Relaxed structures from a DFT study of the reaction O-H* + Ti(NEtMe)4 → O-Ti(NEtMe)3* + HNEtMe (first ligand exchange) on hydroxylated anatase TiO2(001), with 4.7 terminal OH per nm²

They can include metastable forms and reference structures, such as a clean host or a free molecule. Learned potentials proposed many of the starting structures, and made any amorphous part.

A slab (C9H35N3O78Ti37), relaxed in r2SCAN+rVV10 with the first 63 atoms held:
162
Lattice="11.3252 0 0 0 11.3252 0 0 0 32.5" pbc="T T F"
H 8.209 0.358 6
H 1.219 0.565 6.51
H 5.074 3.08 6.616
O 7.602 0.597 6.709
H 11.316 2.146 6.725
O 0.296 0.587 6.818
O 3.492 0.589 6.821
H 3.692 1.567 6.768
H 7.426 2.144 6.76
O 11.254 3.138 6.787
O 4.137 3.077 6.883
O 7.269 3.125 6.881
O 0.017 5.879 7.621
O 3.733 5.895 7.627
O 7.56 5.909 7.598
O 11.28 9.149 7.622
O 3.805 9.166 7.598
O 7.571 9.197 7.658
Ti 11.31 4.165 8.206
Ti 3.755 10.856 8.22
Ti 7.536 10.867 8.233
Ti 3.772 4.221 8.28
Ti 7.527 4.213 8.252
Ti 11.322 10.812 8.269
Ti -0.001 7.499 8.414
Ti 3.772 7.538 8.405
Ti 7.549 7.511 8.417
O 5.666 11.151 8.643
O 1.909 3.917 8.657
O 9.411 4.004 8.693
O 9.453 11.131 8.65
O 5.644 4.198 8.778
O 5.663 7.532 8.775
O 9.434 7.519 8.785
O 1.884 7.566 8.78
O 1.871 10.9 8.752
O 3.765 3.738 10.233
O 7.541 3.722 10.218
O 11.323 3.737 10.187
O 7.551 11.246 10.197
O 11.315 11.25 10.237
O 3.781 11.277 10.204
O 3.774 7.502 10.328
O 7.546 7.479 10.333
O 11.324 7.494 10.337
Ti 1.874 3.714 10.639
Ti 9.431 3.734 10.633
Ti 5.655 11.305 10.639
Ti 9.438 11.298 10.65
Ti 5.659 3.75 10.664
Ti 1.887 7.501 10.727
Ti 5.658 7.518 10.728
Ti 9.437 7.509 10.728
Ti 1.89 11.271 10.658
O 1.876 1.839 11.058
O 5.665 1.846 11.06
O 9.434 1.844 11.06
O 1.883 5.615 11.093
O 5.657 5.631 11.125
O 9.435 5.617 11.103
O 1.894 9.389 11.119
O 5.66 9.404 11.093
O 9.427 9.398 11.096
O 5.636 11.282 12.598
O 9.433 11.3 12.638
O 1.861 3.72 12.671
O 5.664 3.725 12.697
O 9.444 3.728 12.679
O 1.898 7.499 12.697
O 5.655 7.518 12.693
O 9.422 7.521 12.672
O 1.903 11.292 12.65
Ti 1.903 9.405 13.044
Ti 5.647 9.409 13.037
Ti 9.428 9.419 13.027
Ti 1.88 1.845 13.11
Ti 5.645 1.83 13.068
Ti 9.441 1.867 13.096
Ti 1.9 5.586 13.114
Ti 5.65 5.597 13.132
Ti 9.427 5.609 13.09
O -0.001 9.424 13.415
O 7.54 9.424 13.432
O 7.549 1.823 13.502
O 11.313 1.827 13.546
O 3.767 1.858 13.525
O 7.552 5.609 13.547
O 11.324 5.643 13.52
O 3.776 9.397 13.453
O 3.764 5.59 13.567
O 5.666 1.345 14.943
O 9.453 6.001 15.004
O 1.88 9.449 14.989
O 5.661 9.437 14.997
O 9.437 9.405 14.972
O 1.893 1.621 15.072
O 9.402 1.709 15.093
O 1.833 5.817 15.112
O 5.689 5.886 15.084
Ti 11.322 9.452 15.325
Ti 7.531 1.381 15.446
Ti 3.772 9.399 15.398
Ti 7.544 9.412 15.352
Ti 3.795 1.376 15.493
Ti 11.319 1.457 15.539
Ti 7.56 6.098 15.511
Ti 11.318 6.124 15.459
Ti 3.782 6.056 15.573
O 0.033 7.792 16.105
O 11.287 11.078 16.139
O 3.74 7.796 16.214
O 7.557 7.785 16.161
O 3.741 11.036 16.21
O 7.606 11.053 16.151
O 4.104 2.514 16.822
O 7.081 2.566 16.794
H 3.978 3.545 16.839
H 7.563 4.055 16.908
O 3.77 4.961 16.872
O 7.841 5.016 16.917
O 0.031 2.513 16.952
H 6.115 2.585 16.959
H 9.966 4.998 17.042
O 10.94 5.106 17.025
H 2.088 1.52 17.898
H 2.448 4.842 17.946
H 1.037 6.73 18.059
Ti 0.219 3.563 18.471
H 1.354 0.189 18.799
N 1.888 4.941 18.823
C 1.818 1.181 18.894
H 8.117 3.106 18.87
C 1.633 6.4 18.903
H 2.585 6.938 18.891
H 9.337 1.912 19.275
H 8.628 5.498 19.299
N 9.973 3.883 19.446
H 2.755 1.067 19.452
N 0.908 2.121 19.529
H 10.321 5.954 19.479
C 8.921 2.878 19.578
H 3.105 3.496 19.715
H 3.779 5.126 19.72
C 9.567 5.232 19.8
H 1.098 6.64 19.82
C 2.863 4.545 19.879
H 11.113 0.782 20.686
C 0.452 1.651 20.829
H 9.438 5.344 20.882
H 7.591 1.962 20.993
C 8.323 2.772 20.978
H 11.175 2.442 21.277
H 7.805 3.689 21.26
C 2.331 4.761 21.281
H 1.361 4.275 21.411
H 2.076 0.342 21.475
H 2.224 5.819 21.522
H 9.081 2.56 21.732
C 1.561 1.246 21.798
H 2.302 2.039 21.905
H 3.023 4.334 22.008
H 1.13 1.049 22.782

A slab (C9H35N3O78Ti37), relaxed in r2SCAN+rVV10 with the first 63 atoms held:
162
Lattice="11.3252 0 0 0 11.3252 0 0 0 32.5" pbc="T T F"
H 8.209 0.358 6
H 1.219 0.565 6.51
H 5.074 3.08 6.616
O 7.602 0.597 6.709
H 11.316 2.146 6.725
O 0.296 0.587 6.818
O 3.492 0.589 6.821
H 3.692 1.567 6.768
H 7.426 2.144 6.76
O 11.254 3.138 6.788
O 4.137 3.077 6.883
O 7.269 3.125 6.881
O 0.017 5.879 7.621
O 3.733 5.895 7.627
O 7.56 5.909 7.598
O 11.28 9.149 7.622
O 3.805 9.166 7.598
O 7.571 9.197 7.658
Ti 11.31 4.165 8.206
Ti 3.755 10.856 8.22
Ti 7.536 10.867 8.233
Ti 3.772 4.221 8.28
Ti 7.527 4.213 8.252
Ti 11.322 10.812 8.269
Ti -0.001 7.499 8.414
Ti 3.772 7.538 8.405
Ti 7.549 7.511 8.417
O 9.453 11.131 8.65
O 5.666 11.151 8.643
O 1.91 3.917 8.657
O 9.411 4.004 8.693
O 5.644 4.198 8.778
O 5.663 7.532 8.775
O 9.434 7.519 8.785
O 1.884 7.566 8.78
O 1.871 10.9 8.752
O 3.765 3.738 10.233
O 7.541 3.722 10.218
O 11.323 3.737 10.187
O 7.551 11.246 10.197
O 11.315 11.25 10.237
O 3.781 11.277 10.204
O 3.774 7.502 10.328
O 7.546 7.479 10.333
O 11.324 7.494 10.337
Ti 1.874 3.714 10.639
Ti 9.431 3.734 10.633
Ti 5.655 11.305 10.639
Ti 9.438 11.298 10.65
Ti 5.659 3.75 10.664
Ti 1.887 7.501 10.727
Ti 5.658 7.518 10.728
Ti 9.437 7.51 10.728
Ti 1.89 11.271 10.658
O 1.876 1.839 11.058
O 5.665 1.846 11.06
O 9.434 1.844 11.06
O 1.883 5.615 11.093
O 5.657 5.632 11.125
O 9.435 5.617 11.103
O 1.894 9.389 11.119
O 5.66 9.404 11.093
O 9.427 9.398 11.096
O 5.653 11.284 12.601
O 9.45 11.297 12.641
O 1.869 3.723 12.675
O 5.67 3.724 12.693
O 9.429 3.725 12.68
O 1.894 7.514 12.662
O 5.652 7.516 12.699
O 9.427 7.507 12.688
O 1.866 11.295 12.66
Ti 1.879 9.414 13.041
Ti 5.651 9.409 13.03
Ti 9.436 9.414 13.031
Ti 5.655 1.828 13.076
Ti 1.864 1.859 13.12
Ti 9.451 1.861 13.11
Ti 1.886 5.613 13.084
Ti 5.666 5.589 13.124
Ti 9.426 5.596 13.121
O 3.767 9.426 13.436
O 7.545 9.409 13.417
O 11.321 9.376 13.435
O 3.76 1.847 13.526
O 7.556 1.824 13.513
O 3.777 5.61 13.528
O 11.322 5.606 13.528
O 11.312 1.842 13.576
O 7.539 5.625 13.576
O 5.663 1.388 14.952
O 1.896 6.093 14.964
O 1.881 9.378 14.997
O 5.657 9.434 14.977
O 9.433 9.413 14.98
O 1.891 1.674 15.099
O 9.409 1.667 15.112
O 5.628 5.777 15.119
O 9.454 5.834 15.074
Ti 7.542 9.381 15.334
Ti 3.771 9.415 15.359
Ti 11.321 9.376 15.36
Ti 3.786 1.401 15.488
Ti 7.531 1.37 15.462
Ti 0.012 6.069 15.478
Ti 3.761 6.097 15.477
Ti 11.319 1.417 15.596
Ti 7.551 6.038 15.561
O 3.819 7.768 16.139
O 7.537 7.752 16.132
O 0.009 11.033 16.144
O 7.556 11.028 16.121
O 11.288 7.755 16.17
O 3.738 11.045 16.164
O 4.138 2.512 16.844
O 0.334 4.891 16.776
O 7.127 2.492 16.869
H 3.852 3.472 16.923
H 0.132 3.918 16.896
O 3.338 4.939 16.855
H 6.165 2.531 17.048
H 7.516 4.037 17.041
H 2.373 4.882 17.007
O 7.604 5.028 17.002
O 11.31 2.36 17.102
H 9.284 10.88 17.827
H 8.972 1.239 18.222
H 1.845 0.251 18.288
H 9.593 5.43 18.507
H 3.361 1.09 18.59
C 9.173 0.251 18.669
H 7.066 11.203 18.868
Ti 11.279 1.964 19.03
C 2.447 0.731 19.07
H 10.975 9.637 19.098
H 0.569 4.547 19.209
H 10.688 6.636 19.194
N 10.431 0.324 19.398
C 10.115 5.733 19.414
C 7.957 11.177 19.498
H 3.17 4.154 19.557
N 1.701 1.807 19.705
H 4.301 2.808 19.68
H 2.717 11.279 19.799
C 11.047 4.63 19.902
H 8.059 10.165 19.891
C 10.896 10.382 19.905
N 10.422 3.317 20.024
C 3.557 3.386 20.23
H 9.368 5.984 20.17
H 7.808 0.534 20.336
H 0.551 10.5 20.364
H 8.426 3.814 20.532
H 10.219 9.972 20.662
C 2.427 2.502 20.75
C 9.298 3.282 20.933
H 0.152 4.916 20.877
H 9.013 2.25 21.127
H 4.063 3.882 21.061
H 1.714 3.11 21.312
H 2.837 1.761 21.454
H 9.561 3.751 21.892

A slab (C9H35N3O78Ti37), relaxed in r2SCAN+rVV10 with the first 63 atoms held:
162
Lattice="11.3252 0 0 0 11.3252 0 0 0 32.5" pbc="T T F"
H 8.209 0.358 6
H 1.219 0.565 6.51
H 5.074 3.08 6.616
O 7.602 0.597 6.709
H 11.316 2.146 6.725
O 0.296 0.587 6.818
O 3.492 0.589 6.821
H 3.692 1.567 6.768
H 7.426 2.144 6.76
O 11.254 3.138 6.788
O 4.137 3.077 6.883
O 7.269 3.125 6.881
O 0.017 5.879 7.621
O 3.733 5.895 7.627
O 7.56 5.909 7.598
O 11.28 9.149 7.622
O 3.805 9.166 7.598
O 7.571 9.197 7.658
Ti 11.31 4.165 8.206
Ti 3.755 10.856 8.22
Ti 7.536 10.867 8.233
Ti 3.772 4.221 8.28
Ti 7.527 4.213 8.252
Ti 11.322 10.812 8.269
Ti -0.001 7.499 8.414
Ti 3.772 7.538 8.405
Ti 7.549 7.511 8.417
O 9.453 11.131 8.65
O 5.666 11.151 8.643
O 1.91 3.917 8.657
O 9.411 4.004 8.693
O 5.644 4.198 8.778
O 5.663 7.532 8.775
O 9.434 7.519 8.785
O 1.884 7.566 8.78
O 1.871 10.9 8.752
O 3.765 3.738 10.233
O 7.541 3.722 10.218
O 11.323 3.737 10.187
O 7.551 11.246 10.197
O 11.315 11.25 10.237
O 3.781 11.277 10.204
O 3.774 7.502 10.328
O 7.546 7.479 10.333
O 11.324 7.494 10.337
Ti 1.874 3.714 10.639
Ti 9.431 3.734 10.633
Ti 5.655 11.305 10.639
Ti 9.438 11.298 10.65
Ti 5.659 3.75 10.664
Ti 1.887 7.501 10.727
Ti 5.658 7.518 10.728
Ti 9.437 7.51 10.728
Ti 1.89 11.271 10.658
O 1.876 1.839 11.058
O 5.665 1.846 11.06
O 9.434 1.844 11.06
O 1.883 5.615 11.093
O 5.657 5.632 11.125
O 9.435 5.617 11.103
O 1.894 9.389 11.119
O 5.66 9.404 11.093
O 9.427 9.398 11.096
O 5.646 11.285 12.602
O 9.453 11.296 12.639
O 1.868 3.724 12.673
O 5.673 3.723 12.695
O 9.429 3.726 12.679
O 1.888 7.511 12.666
O 5.659 7.517 12.699
O 9.425 7.508 12.688
O 1.875 11.294 12.661
Ti 1.88 9.414 13.04
Ti 5.656 9.409 13.03
Ti 9.435 9.416 13.029
Ti 5.657 1.827 13.078
Ti 1.868 1.862 13.115
Ti 9.451 1.864 13.103
Ti 1.884 5.613 13.091
Ti 5.667 5.588 13.123
Ti 9.426 5.599 13.123
O 3.768 9.415 13.434
O 7.546 9.421 13.421
O 11.321 9.374 13.432
O 7.559 1.815 13.512
O 3.762 1.853 13.525
O 3.777 5.615 13.528
O 11.32 5.603 13.539
O 11.316 1.831 13.56
O 7.539 5.627 13.574
O 5.667 1.395 14.955
O 1.894 6.053 14.982
O 1.88 9.376 14.995
O 9.433 9.415 14.977
O 5.659 9.451 14.979
O 1.887 1.692 15.097
O 9.418 1.691 15.102
O 5.63 5.785 15.115
O 9.448 5.843 15.076
Ti 7.544 9.406 15.341
Ti 3.769 9.416 15.35
Ti 11.316 9.367 15.354
Ti 3.792 1.412 15.486
Ti 7.547 1.388 15.466
Ti 0.009 6.053 15.495
Ti 3.766 6.095 15.48
Ti -0.001 1.411 15.575
Ti 7.551 6.063 15.558
O 3.818 7.769 16.132
O 7.534 7.774 16.13
O 0.013 11.035 16.125
O 3.733 11.056 16.136
O 7.574 11.05 16.138
O 11.292 7.747 16.165
O 7.112 2.556 16.824
O 0.283 4.899 16.824
O 4.123 2.493 16.874
H 3.869 3.46 16.943
O 3.388 4.947 16.879
H 6.152 2.552 17.022
H 0.126 3.926 16.966
H 7.46 4.079 17.013
O 7.583 5.07 17.011
O 11.293 2.329 17.11
H 2.436 4.911 17.087
H 8.883 10.004 18.023
H 1.877 9.853 18.16
H 2.471 0.959 18.264
H 9.299 3.792 18.41
H 10.573 10.168 18.526
H 3.581 10.096 18.573
C 9.546 10.41 18.799
H 7.295 0.278 18.865
N 9.369 0.52 18.927
Ti 10.891 1.681 18.883
H 9.161 6.126 18.949
C 2.559 10.236 18.924
H 7.836 1.919 19.135
H 10.87 5.689 19.069
C 2.302 0.393 19.183
C 8.041 0.882 19.402
C 9.489 4.066 19.456
C 9.886 5.537 19.512
N 0.963 0.685 19.667
H 9.317 9.881 19.734
H 2.435 9.635 19.826
H 3.038 0.765 19.913
N 10.482 3.145 19.999
H 8.531 3.931 19.985
H 9.898 5.905 20.54
C 0.635 0.064 20.938
C 7.867 0.709 20.908
H 0.626 10.296 20.878
H 6.847 0.96 21.207
H 8.063 11.008 21.226
H 10.967 0.376 21.271
H 8.552 1.37 21.444
C 10.88 3.43 21.358
H 0.11 4.372 21.431
H 1.357 0.355 21.715
H 0.199 2.637 21.737
H 10.005 3.511 22.019
